According to hybrid DFT (HSE06), yttrium dititanate (Y2Ti2O7) in P2_1 has a calculated VBM–CBM gap of 4.73 eV.